First-principles data

| Formula | Space group | System | Functional | Remark | γ_surf [J m⁻²] |
|---|---|---|---|---|---|
| NaMo3S3(12-30) slab | P63/m | - | r2SCAN | perhaps lowered by a distortion | 0.2 |
| pyrochlore lanthanum hafnium oxide(111) slab | - | - | r2SCAN | may be polar | 1.6 |
| Ti3Pd7(310) slab | C2/m | - | r2SCAN | - | 1.9 |
| BaAl4S7(101) slab | Pmn21 | - | r2SCAN | - | 0.5 |
| Zr5NiSn3 | P63/mcm | (10-12) surface, no spin | r2SCAN | - | 1.6 |
| Pr2CuGa3 | P3m1 | (10-13) surface | r2SCAN | - | 1.1 |
| silicon dicarbodiimide(110) slab | Pn-3m | - | r2SCAN | - | 1.0 |
| ZrPtSn(100) slab | F-43m | - | r2SCAN | - | 1.9 |